Relaxed structures from a DFT study of Cr on Si's site at the perfect 60° dislocation in Si (Fd-3m)

They can include metastable forms and reference structures, such as a clean host or a free molecule. Learned potentials proposed many of the starting structures, and made any amorphous part.

The defect in the dipole's cell (CrSi575, net moment 2 μB), relaxed in r2SCAN:
576
Lattice="18.2425 -18.9558 -1.0481 21.6862 18.9558 0.6063 0 0 15.3992" pbc="T T T"
Si 23.876 -0.394 -0.192
Si 26.044 0.433 -0.229
Si 17.629 -2.761 -0.063
Si 19.818 -16.203 0.01
Si 22.105 -15.403 0.022
Si 20.055 -6.717 0.048
Si 22.268 -5.918 0.047
Si 15.479 -3.597 0.005
Si 22.116 -3.55 -0.037
Si 24.331 -2.733 -0.019
Si 15.473 -15.431 0.067
Si 15.636 -13.08 0.134
Si 22.274 -13.033 0.07
Si 24.548 -12.268 0.11
Si 17.843 -12.25 0.087
Si 17.893 -9.889 0.105
Si 24.597 -9.872 0.106
Si 20.105 -9.082 0.08
Si 13.502 -6.832 0.144
Si 26.848 -6.639 0.118
Si 15.644 -5.95 0.085
Si 29.101 -3.278 0.13
Si 11.297 -3.181 0.142
Si 13.544 -9.149 0.174
Si 26.852 -9.068 0.165
Si 29.096 -5.739 0.182
Si 11.346 -9.881 0.341
Si 10.89 -0.932 0.33
Si 31.528 -2.601 0.375
Si 9.129 -6.148 0.479
Si 38.781 -0.424 0.516
Si 32.151 -0.265 0.457
Si 34.456 0.412 0.531
Si 6.914 -6.792 0.598
Si 9.143 -3.861 0.586
Si 34.938 2.739 0.729
Si 4.988 -2.749 0.754
Si 30.83 3.858 0.896
Si 33.036 6.77 0.883
Si 5.43 -0.413 0.969
Si 7.706 0.309 1.038
Si 1.135 0.41 0.974
Si 30.822 6.139 1.014
Si 8.398 2.618 1.132
Si 28.604 9.855 1.13
Si 28.716 3.065 1.258
Si 10.841 3.29 1.339
Si 10.842 5.745 1.294
Si 26.472 6.749 1.279
Si 13.087 9.064 1.313
Si 26.418 9.087 1.274
Si 24.304 13.06 1.343
Si 17.677 5.913 1.427
Si 24.306 5.926 1.375
Si 13.094 6.637 1.357
Si 19.89 6.709 1.422
Si 19.837 9.073 1.396
Si 15.342 9.868 1.373
Si 22.05 9.874 1.368
Si 22.096 12.234 1.393
Si 15.387 12.264 1.375
Si 17.661 13.025 1.414
Si 24.456 15.413 1.417
Si 29.212 0.751 1.475
Si 15.623 2.725 1.49
Si 22.31 2.743 1.526
Si 17.831 3.547 1.507
Si 24.46 3.576 1.461
Si 17.823 15.394 1.467
Si 20.11 16.188 1.478
Si 13.975 -0.458 1.672
Si 20.551 -0.413 1.714
Si 16.114 0.388 1.658
Si 22.733 0.404 1.717
Si 27.21 -0.315 1.789
Si 18.753 -15.402 1.947
Si 18.76 -3.566 1.877
Si 25.547 -3.503 1.943
Si 14.377 -2.809 1.925
Si 20.945 -2.76 1.865
Si 16.514 -16.238 1.971
Si 18.929 -13.041 2.002
Si 21.168 -12.239 1.996
Si 21.221 -9.871 2.005
Si 16.802 -9.095 2.036
Si 23.459 -9.08 2.021
Si 16.743 -6.742 2.011
Si 23.423 -6.7 1.984
Si 18.927 -5.926 1.965
Si 25.657 -5.886 2.022
Si 12.364 -3.908 2.046
Si 27.792 -2.63 2.006
Si 14.589 -12.255 2.071
Si 14.619 -9.92 2.096
Si 27.976 -9.917 2.109
Si 30.229 -6.61 2.133
Si 12.436 -6.19 2.121
Si 10.239 -9.166 2.303
Si 32.518 -5.872 2.25
Si 32.639 -3.483 2.291
Si 10.231 -6.865 2.365
Si 34.984 -2.757 2.356
Si 35.481 -0.424 2.443
Si 31.322 0.704 2.442
Si 5.866 -5.968 2.545
Si 8.123 -2.954 2.545
Si 37.755 0.381 2.46
Si 5.936 -3.641 2.646
Si 33.985 3.629 2.685
Si 10.843 -0.898 2.775
Si 31.782 2.972 2.781
Si 34.073 5.955 2.781
Si 2.18 -0.4 2.9
Si 4.471 0.404 2.937
Si 8.564 -0.671 2.958
Si 4.95 2.741 2.994
Si 29.721 6.829 2.976
Si 29.698 9.131 3.034
Si 7.298 3.465 3.059
Si 7.42 5.857 3.091
Si 27.574 5.988 3.192
Si 9.709 6.601 3.195
Si 11.963 9.909 3.219
Si 25.322 9.906 3.195
Si 25.351 12.24 3.244
Si 12.149 2.624 3.319
Si 27.658 3.642 3.29
Si 14.286 5.878 3.302
Si 21.012 5.915 3.35
Si 16.52 6.694 3.339
Si 23.198 6.723 3.3
Si 16.481 9.075 3.307
Si 23.141 9.077 3.283
Si 18.72 9.862 3.321
Si 18.771 12.23 3.335
Si 21.012 13.029 3.328
Si 25.551 2.772 3.396
Si 14.396 3.495 3.379
Si 21.176 3.557 3.432
Si 21.184 15.39 3.391
Si 23.429 16.217 3.37
Si 12.689 0.305 3.5
Si 18.993 2.748 3.452
Si 17.226 -0.423 3.623
Si 19.392 0.401 3.612
Si 23.906 -0.405 3.68
Si 26.067 0.466 3.688
Si 15.49 -3.601 3.85
Si 22.108 -3.559 3.813
Si 17.637 -2.766 3.792
Si 24.322 -2.748 3.836
Si 19.818 -16.201 3.861
Si 15.476 -15.432 3.912
Si 22.101 -15.397 3.871
Si 22.272 -13.03 3.919
Si 17.846 -12.253 3.938
Si 20.104 -9.086 3.929
Si 20.051 -6.721 3.896
Si 15.644 -5.955 3.94
Si 22.264 -5.925 3.896
Si 11.22 -2.999 3.855
Si 15.638 -13.077 3.977
Si 24.546 -12.267 3.957
Si 17.892 -9.892 3.955
Si 24.594 -9.874 3.955
Si 26.85 -9.075 4.015
Si 13.515 -6.87 4.048
Si 26.842 -6.649 3.971
Si 29.095 -5.764 4.036
Si 29.089 -3.315 3.991
Si 13.548 -9.18 4.053
Si 11.342 -9.902 4.197
Si 31.521 -2.651 4.216
Si 9.137 -6.098 4.317
Si 32.151 -0.337 4.335
Si 6.922 -6.756 4.441
Si 9.135 -3.799 4.41
Si 38.792 -0.431 4.375
Si 34.457 0.403 4.376
Si 5.011 -2.751 4.619
Si 34.937 2.737 4.578
Si 33.023 6.747 4.739
Si 1.123 0.413 4.821
Si 30.807 3.793 4.777
Si 5.526 -0.424 4.86
Si 30.808 6.09 4.864
Si 7.873 0.288 4.975
Si 8.43 2.625 4.993
Si 28.601 9.892 4.978
Si 10.848 5.749 5.148
Si 26.439 6.826 5.083
Si 26.404 9.143 5.098
Si 10.857 3.298 5.198
Si 24.301 5.937 5.22
Si 13.099 6.639 5.208
Si 13.089 9.065 5.164
Si 19.837 9.074 5.246
Si 15.345 9.863 5.226
Si 22.05 9.877 5.216
Si 22.096 12.238 5.243
Si 15.391 12.256 5.229
Si 24.31 13.054 5.195
Si 15.611 2.726 5.337
Si 28.723 2.955 5.269
Si 24.449 3.583 5.309
Si 17.674 5.911 5.277
Si 19.888 6.708 5.272
Si 17.665 13.018 5.266
Si 17.831 15.384 5.321
Si 24.47 15.411 5.277
Si 20.113 16.183 5.329
Si 22.3 2.749 5.367
Si 17.825 3.543 5.356
Si 13.844 -0.502 5.494
Si 16.011 0.378 5.491
Si 22.703 0.406 5.545
Si 20.542 -0.416 5.553
Si 18.761 -3.572 5.732
Si 20.943 -2.763 5.716
Si 27.248 -0.328 5.67
Si 16.514 -16.236 5.822
Si 18.754 -15.405 5.8
Si 21.168 -12.242 5.849
Si 23.417 -6.706 5.836
Si 18.932 -5.931 5.817
Si 12.293 -3.737 5.809
Si 25.539 -3.511 5.796
Si 14.38 -2.81 5.762
Si 18.929 -13.044 5.855
Si 14.6 -12.274 5.925
Si 21.218 -9.874 5.857
Si 16.804 -9.096 5.887
Si 23.457 -9.086 5.873
Si 16.748 -6.741 5.862
Si 12.389 -6.062 5.937
Si 25.651 -5.893 5.875
Si 27.786 -2.645 5.861
Si 14.633 -9.949 5.955
Si 27.975 -9.917 5.961
Si 30.231 -6.615 5.99
Si 10.243 -9.142 6.143
Si 32.52 -5.877 6.103
Si 32.642 -3.489 6.149
Si 10.223 -6.84 6.204
Si 34.988 -2.76 6.206
Si 35.483 -0.428 6.298
Si 37.759 0.381 6.312
Si 31.379 0.655 6.291
Si 5.881 -5.957 6.402
Si 8.185 -2.951 6.419
Si 29.095 0.876 6.393
Si 5.98 -3.627 6.511
Si 34.004 3.627 6.543
Si 31.817 2.944 6.642
Si 34.08 5.953 6.632
Si 2.152 -0.399 6.738
Si 4.426 0.413 6.751
Si 4.946 2.745 6.838
Si 29.71 6.854 6.807
Si 8.766 -0.726 6.916
Si 7.295 3.478 6.9
Si 7.418 5.865 6.938
Si 29.703 9.153 6.87
Si 27.506 6.169 7.02
Si 9.708 6.605 7.045
Si 27.569 3.887 7.06
Si 23.198 6.731 7.148
Si 23.143 9.084 7.132
Si 11.964 9.906 7.072
Si 25.328 9.905 7.055
Si 25.364 12.242 7.1
Si 12.153 2.594 7.179
Si 25.558 2.791 7.232
Si 14.394 3.486 7.234
Si 14.285 5.872 7.155
Si 21.014 5.916 7.199
Si 16.519 6.691 7.192
Si 16.48 9.072 7.161
Si 18.72 9.86 7.173
Si 18.768 12.228 7.191
Si 21.009 13.025 7.181
Si 21.175 15.387 7.246
Si 23.415 16.215 7.215
Si 18.992 2.748 7.3
Si 21.175 3.556 7.281
Si 17.215 -0.419 7.441
Si 12.755 0.28 7.424
Si 19.388 0.4 7.446
Si 23.818 -0.403 7.507
Si 25.956 0.441 7.488
Si 17.627 -2.761 7.637
Si 19.817 -16.206 7.718
Si 22.104 -15.406 7.726
Si 20.05 -6.723 7.749
Si 22.261 -5.926 7.748
Si 15.479 -3.597 7.705
Si 22.105 -3.56 7.664
Si 24.312 -2.739 7.683
Si 15.484 -15.435 7.77
Si 15.64 -13.083 7.836
Si 22.273 -13.036 7.773
Si 17.845 -12.252 7.789
Si 24.547 -12.272 7.812
Si 17.892 -9.892 7.806
Si 24.595 -9.876 7.808
Si 20.102 -9.086 7.781
Si 13.502 -6.831 7.843
Si 26.843 -6.648 7.823
Si 15.644 -5.949 7.785
Si 29.092 -3.304 7.844
Si 11.299 -3.177 7.841
Si 13.544 -9.148 7.873
Si 26.85 -9.074 7.867
Si 29.095 -5.757 7.889
Si 11.345 -9.877 8.039
Si 10.892 -0.928 8.029
Si 31.531 -2.635 8.068
Si 9.13 -6.141 8.179
Si 38.771 -0.425 8.249
Si 32.208 -0.327 8.216
Si 34.486 0.395 8.249
Si 6.914 -6.781 8.298
Si 9.144 -3.856 8.285
Si 34.953 2.729 8.432
Si 4.988 -2.75 8.455
Si 30.797 3.852 8.591
Si 33.031 6.774 8.577
Si 5.428 -0.414 8.67
Si 7.705 0.308 8.738
Si 1.129 0.406 8.69
Si 30.816 6.136 8.69
Si 29.035 0.93 8.844
Si 8.398 2.618 8.832
Si 28.598 9.871 8.831
Si 28.631 3.182 8.965
Si 10.842 3.29 9.04
Si 10.842 5.744 8.995
Si 26.427 6.834 8.985
Si 13.088 9.062 9.016
Si 26.395 9.146 8.98
Si 24.306 13.054 9.043
Si 24.445 3.588 9.144
Si 17.68 5.914 9.128
Si 24.292 5.939 9.072
Si 13.096 6.636 9.058
Si 19.893 6.71 9.123
Si 19.839 9.073 9.097
Si 15.344 9.866 9.08
Si 22.052 9.874 9.068
Si 22.096 12.234 9.093
Si 15.388 12.263 9.089
Si 17.663 13.024 9.122
Si 24.456 15.409 9.118
Si 15.625 2.726 9.191
Si 22.3 2.75 9.22
Si 17.834 3.548 9.209
Si 17.821 15.393 9.185
Si 20.109 16.187 9.188
Si 13.977 -0.456 9.374
Si 20.531 -0.413 9.416
Si 27.174 -0.287 9.434
Si 16.116 0.389 9.362
Si 22.703 0.409 9.417
Si 18.758 -3.568 9.578
Si 25.544 -3.492 9.641
Si 14.378 -2.807 9.625
Si 20.941 -2.759 9.566
Si 16.505 -16.24 9.683
Si 18.747 -15.404 9.652
Si 18.926 -13.043 9.705
Si 21.166 -12.24 9.698
Si 21.22 -9.871 9.706
Si 16.798 -9.098 9.736
Si 23.458 -9.079 9.722
Si 16.74 -6.744 9.711
Si 23.422 -6.698 9.684
Si 18.924 -5.928 9.666
Si 25.655 -5.879 9.723
Si 12.365 -3.905 9.745
Si 27.784 -2.6 9.7
Si 14.579 -12.262 9.767
Si 14.614 -9.925 9.794
Si 27.975 -9.918 9.812
Si 30.227 -6.614 9.841
Si 12.438 -6.187 9.821
Si 10.241 -9.159 10.001
Si 32.512 -5.862 9.962
Si 32.617 -3.468 10.019
Si 31.125 0.708 10.027
Si 10.233 -6.86 10.064
Si 34.964 -2.75 10.068
Si 5.866 -5.967 10.249
Si 8.124 -2.953 10.246
Si 35.416 -0.412 10.208
Si 37.715 0.383 10.19
Si 5.938 -3.64 10.348
Si 31.765 2.933 10.445
Si 33.965 3.612 10.369
Si 10.845 -0.897 10.474
Si 34.062 5.942 10.47
Si 2.184 -0.405 10.607
Si 4.473 0.402 10.64
Si 8.566 -0.671 10.658
Si 4.951 2.74 10.697
Si 29.721 6.839 10.658
Si 29.702 9.139 10.726
Si 7.298 3.464 10.76
Si 7.42 5.856 10.793
Si 27.542 6.094 10.885
Si 9.709 6.6 10.896
Si 11.963 9.906 10.921
Si 25.317 9.919 10.918
Si 12.15 2.625 11.02
Si 27.612 3.784 10.96
Si 14.288 5.878 11.003
Si 16.523 6.693 11.042
Si 23.197 6.724 11.006
Si 16.483 9.073 11.011
Si 23.14 9.078 10.988
Si 18.723 9.86 11.024
Si 18.772 12.228 11.041
Si 25.349 12.248 10.957
Si 21.014 13.026 11.032
Si 25.55 2.802 11.072
Si 14.397 3.495 11.08
Si 21.18 3.558 11.135
Si 21.012 5.916 11.055
Si 21.186 15.387 11.097
Si 23.431 16.212 11.073
Si 12.689 0.305 11.201
Si 18.997 2.748 11.156
Si 17.228 -0.422 11.33
Si 19.394 0.402 11.322
Si 23.913 -0.383 11.358
Si 26.07 0.495 11.35
Si 22.116 -3.549 11.512
Si 17.637 -2.767 11.494
Si 24.329 -2.726 11.534
Si 19.817 -16.201 11.563
Si 15.445 -15.436 11.613
Si 22.1 -15.396 11.572
Si 22.272 -13.03 11.62
Si 17.837 -12.254 11.637
Si 20.103 -9.084 11.629
Si 20.054 -6.718 11.596
Si 15.642 -5.958 11.641
Si 22.267 -5.917 11.596
Si 15.49 -3.602 11.55
Si 11.221 -2.998 11.555
Si 15.624 -13.081 11.676
Si 24.545 -12.265 11.658
Si 17.89 -9.892 11.654
Si 24.594 -9.872 11.656
Si 26.848 -9.071 11.716
Si 13.513 -6.874 11.748
Si 26.839 -6.645 11.671
Si 29.085 -5.756 11.734
Si 29.075 -3.307 11.686
Si 13.544 -9.185 11.752
Si 11.338 -9.911 11.892
Si 31.466 -2.594 11.922
Si 9.139 -6.099 12.017
Si 6.925 -6.76 12.143
Si 9.136 -3.8 12.11
Si 38.785 -0.43 12.081
Si 31.839 -0.218 12.097
Si 34.266 0.428 12.101
Si 5.014 -2.752 12.321
Si 34.896 2.733 12.281
Si 30.809 3.766 12.441
Si 33.017 6.735 12.429
Si 1.119 0.414 12.523
Si 30.804 6.067 12.533
Si 5.533 -0.426 12.561
Si 7.877 0.287 12.676
Si 8.432 2.624 12.693
Si 28.606 9.886 12.678
Si 28.725 2.857 12.754
Si 10.848 5.749 12.849
Si 26.443 6.831 12.812
Si 26.407 9.149 12.823
Si 10.857 3.298 12.898
Si 24.306 5.937 12.927
Si 13.099 6.639 12.908
Si 13.089 9.064 12.866
Si 19.838 9.071 12.949
Si 15.344 9.867 12.927
Si 22.051 9.874 12.921
Si 22.099 12.234 12.947
Si 15.388 12.261 12.934
Si 24.311 13.054 12.907
Si 15.612 2.725 13.038
Si 24.462 3.583 13.001
Si 17.675 5.908 12.98
Si 19.889 6.706 12.976
Si 17.663 13.021 12.968
Si 17.822 15.388 13.025
Si 24.473 15.41 12.983
Si 20.107 16.184 13.03
Si 22.311 2.754 13.073
Si 17.828 3.54 13.059
Si 13.844 -0.504 13.195
Si 16.011 0.376 13.195
Si 22.735 0.414 13.244
Si 20.566 -0.411 13.26
Si 27.352 -0.193 13.273
Si 18.765 -3.57 13.431
Si 20.949 -2.759 13.416
Si 16.499 -16.234 13.516
Si 18.745 -15.403 13.496
Si 21.167 -12.237 13.547
Si 23.43 -6.687 13.534
Si 18.933 -5.929 13.517
Si 12.291 -3.74 13.509
Si 25.571 -3.46 13.49
Si 14.378 -2.813 13.462
Si 27.815 -2.546 13.544
Si 18.926 -13.041 13.552
Si 14.584 -12.281 13.624
Si 21.223 -9.866 13.555
Si 16.8 -9.097 13.586
Si 23.463 -9.073 13.572
Si 16.749 -6.742 13.561
Si 12.388 -6.066 13.637
Si 25.666 -5.858 13.574
Si 14.628 -9.954 13.654
Si 27.976 -9.913 13.659
Si 30.227 -6.606 13.686
Si 10.244 -9.153 13.841
Si 32.512 -5.854 13.798
Si 32.617 -3.457 13.84
Si 10.222 -6.849 13.903
Si 34.968 -2.745 13.9
Si 35.42 -0.404 13.968
Si 37.722 0.387 13.997
Si 5.883 -5.962 14.104
Si 8.185 -2.953 14.12
Si 30.912 0.732 14.128
Si 5.982 -3.631 14.212
Si 33.957 3.613 14.242
Si 31.762 2.917 14.344
Si 34.062 5.938 14.33
Si 2.161 -0.398 14.431
Si 4.433 0.415 14.447
Si 4.949 2.746 14.536
Si 29.747 6.83 14.499
Si 8.767 -0.728 14.616
Cr 28.554 1.371 14.63
Si 7.298 3.479 14.599
Si 7.419 5.867 14.637
Si 29.706 9.135 14.568
Si 27.622 3.769 14.721
Si 27.569 6.087 14.699
Si 9.709 6.607 14.744
Si 23.146 9.079 14.837
Si 11.963 9.913 14.77
Si 25.333 9.897 14.775
Si 25.367 12.237 14.811
Si 12.152 2.593 14.878
Si 25.56 2.78 14.94
Si 14.393 3.484 14.933
Si 14.283 5.87 14.855
Si 21.017 5.913 14.904
Si 16.518 6.689 14.891
Si 23.204 6.725 14.855
Si 16.479 9.07 14.858
Si 18.718 9.858 14.872
Si 18.768 12.227 14.888
Si 21.008 13.024 14.88
Si 21.177 15.385 14.941
Si 23.415 16.219 14.914
Si 18.998 2.747 15.003
Si 21.183 3.553 14.986
Si 17.222 -0.419 15.142
Si 12.752 0.278 15.123
Si 19.399 0.4 15.148
